crystal	case	method	remark	result
the gas-phase protolysis Pt(MeCp)(CH3)3 + H2O2 → Pt(MeCp)(CH3)2(OOH) + CH4	-	PBE0-D3(BJ)//ωB97X-D3(BJ)	the same calculation in ωB97M-V missed its lab check on activation energies	activation enthalpy at 298 K relative to the separated reactants on the singlet surface 147.3 kJ mol⁻¹
Al(CH3)2F/W(110)	-	RPBE//rev-vdW-DF2	the same calculation in rev-vdW-DF2 missed its lab check; a bond is so stretched that an adsorbate may be little more than its pieces; some starts fell apart, so it may be short-lived	ΔE_ads (negative for stable adsorption) -0.80 eV; formation energy referenced to solid Al and gas-phase CH4, HF and H2 -0.76 eV
amorphous Si3N4 with 4.3 NH2 and 4.3 NH per nm²	reaction Ru(PhEt)(Et-chd) → Ru(PhEt)* + Et-chd (Ru(PhEt)(Et-chd) = (1-ethyl-1,4-cyclohexadiene)(ethylbenzene)ruthenium) at a full inhibitor layer of acetylacetone (enol) (bound by Hacac + NH2* → C5H7O2* + NH3; 3.4 per nm²), 1.16 nm² cell	r2SCAN+rVV10	not checked against measurements; crowded by its periodic images; from a constrained structure, not a true saddle; its edge-sharing tetrahedra may be unusually reactive; one patch of a glass that a learned potential made; the slab has a lower form	barrier height measured from the adsorbed state 5.65 eV
amorphous AlOF	reaction Al* + 3 F* + 3 Ga(NMe2)3(g) → Al vacancy + Al(NMe2)3(g) + 3 GaF(NMe2)2(g) at a top Al atom (originally bonded to 4 F and 2 O), in a rebuilt form of the surface, 1.39 nm² cell	RPBE//r2SCAN+rVV10	r2SCAN+rVV10 missed its lab check on which materials etch; one site of one small amorphous model	total reaction energy per atom removed 3.70 eV
5-layer stack of MoS2 in AbA BcB CbC AcA CaC stacking	registry given bottom first, anions in caps	r2SCAN+rVV10	-	separation of the closest atomic planes of layers 1 and 2 (numbered bottom to top) 3.098 Å; separation of the closest atomic planes of layers 2 and 3 (numbered bottom to top) 3.108 Å; separation of the closest atomic planes of layers 3 and 4 (numbered bottom to top) 3.090 Å; separation of the closest atomic planes of layers 4 and 5 (numbered bottom to top) 3.117 Å
a-SiCN:H with 39 at.% H (modeled as Si36N22C28H54)	reaction Si-H + HCl → Si-Cl + H2 of one molecule with one Si-H bond, min. found across such bonds	r2SCAN+rVV10	this method missed its lab check on reaction energies; the glass is a bond-switching model	reaction energy (relative to the gas-phase molecule and pristine glass, by-product in the gas phase, negative if exothermic) -1.23 eV
Si–O bond cleavage in SiO* to form Si* and O* on Si-terminated IrSi(011) (axis convention b < a < c)	-	rev-vdW-DF2	not checked against measurements	ΔE of reaction with adsorbates at infinite separation 1.36 eV
rutile SnO2	substitutional Ir impurity at the Sn site, chemical potentials referenced to the elemental phases	r2SCAN with HSE06 band edges	not checked against measurements	defect formation energy at mid-gap 2.75 eV; favored charge state for the Fermi level at the gap center 1 e
gas-phase dissociation InH3(NCMe)⁺ (in loosely held pieces) → InH2(NCMe)⁺ + H	NCMe: acetonitrile	ωB97M-V//ωB97X-D3(BJ)	not checked against measurements	ΔE of dissociation at 0 K 0.03 eV
clean Pt(111) surface	one impact of a neutral 4 eV Xe atom, 45° off-normal incidence, aimed along a line 1.37 Å from one top-layer Pt atom and 0.74 Å from another, substrate temperature 0 K, depths relative to the highest substrate atom, negative above it	r2SCAN molecular dynamics	one trajectory, not a mean	projectile kinetic energy at 1.3 fs 4.06 eV; projectile kinetic energy at 27.2 fs 4.09 eV; projectile kinetic energy at 53.7 fs 4.11 eV; projectile kinetic energy at 80.2 fs 4.03 eV; projectile kinetic energy at 107.3 fs 3.71 eV; projectile kinetic energy at 136.3 fs 2.38 eV
CH2CNH* on Si-terminated CoSi2(111)	-	optB88-vdW//rev-vdW-DF2	the same calculation in rev-vdW-DF2 missed its lab check	ΔE_ads (negative for stable adsorption) -2.11 eV; ΔE_f (vs. CH4(g), NH3(g), H2(g)) 2.12 eV
Al substituting for Ti at the coincidence interface of C54 TiSi2(001) with Ru(0001)	most stable site, one solute atom per 0.79 nm², matched at 1:3 surface cells, rotated by 29.9°, Ru strained by 2% and 1.4%, with a the shortest axis and c the longest	r2SCAN	an idealized interface, with no sites tried inside the Ru	shortest Al-Si distance from the solute 2.52 Å; shortest Al-Ru distance from the solute 2.60 Å; shortest Al-Ti distance from the solute 3.03 Å; Bader charge on the Al solute atom 1.96 e; Voronoi polyhedral volume of the Al solute atom 14.2 Å³
wurtzite AlN:C,O (4.17% C and 4.17% O on an anion-site basis)	monodomain state, Al48C2N44O2 cell at its equilibrium lattice parameters	HSE06	not checked against measurements	elastic stiffness constant C11 396 GPa; elastic stiffness constant C12 139 GPa; elastic stiffness constant C13 109 GPa; elastic stiffness constant C33 362 GPa; elastic stiffness constant C44 120 GPa
bimolecular oxidative-addition reaction between Mo(C6H6)(CO)2(g) and NH3(g) producing MoH(C6H6)(NH2)(CO)2(g)	-	r2SCAN-D4//ωB97X-D3(BJ)	the same calculation in ωB97M-V missed its lab check on transition metals' reaction enthalpies	ΔH of reaction at 298 K -36.9 kJ mol⁻¹
(0001) face of ruthenium with 25% of its hcp hollows filled by oxygen in a 2×2 superstructure	Cl atom (bonded to Si, and to Ru of the surface) of intact adsorbed SiH2Cl2, surface concentration Γ = 0.99 nm⁻²	RPBE ΔSCF on r2SCAN+rVV10 geometries	not checked against measurements; at best metastable, as a reacted form is lower	Cl 2p3/2 binding energy plus the adsorbate-free surface's work function minus the 2p3/2 binding energy of Cl bonded to Si in gaseous SiH2Cl2 -1.39 eV
charge-compensated Ga/Sc co-doped polar orthorhombic ZrO2 (Pca2_1) with Ga on 6.25% and Sc on 6.25% of cation sites and vacancies on 3.12% of O sites	σ = 0, Zr28Ga2Sc2O62 SQS (one configuration), monodomain, direction 1 = longest axis, direction 3 = +P defined from the fluorite structure	HSE06	not checked against measurements; the polar phase is strongly distorted; uncertain, as one strain is very soft; functionals disagree widely	piezoelectric charge constant d33 -1.2 pm/V